Computed values

With r2SCAN, we obtain for Ga solute at the Σ9(221)[11̄0] STGB in fcc Cu (one solute per 0.77 nm² of boundary area) (remark: this method missed its lab check) a ΔE_seg for the most stable segregation site, bulk Cu substitutional reference (negative = attractive) of -0.10 eV.